First-principles data

crystal  symmetry  functional  result
ordered RbCuSe0.5S0.5  Amm2  r2SCAN+rVV10  S 3p orbital occupancy per atom 5.1; barycentre of the filled part of the S 3p band referenced to the valence band edge Ev -2.78 eV
Zn3Sb2  P-421m  r2SCAN  ρλ along the worst axis 345 ×10⁻¹⁶ Ω m²